Simulation summary

We ran r2SCAN on MnNiZn₂ (space group I4/mmm, #139) and found that its unsigned quadrupole coupling constant (QCC) of Ni is 16.8 MHz, its highest NQR transition frequency for Ni is 8.41 MHz, its Zn-site Vzz is -2.37 ×10²¹ V/m², its Zn quadrupolar asymmetry parameter ηQ is 0.00, its unsigned quadrupole coupling constant (QCC) of Zn is 6.99 MHz and its highest NQR transition frequency for Zn is 2.10 MHz. When Pd7Ge2Sb (space group I4/mmm) is calculated with r2SCAN, the unsigned quadrupole coupling constant (QCC) of Sb is 8.16 MHz and the highest NQR transition frequency for Sb is 2.45 MHz.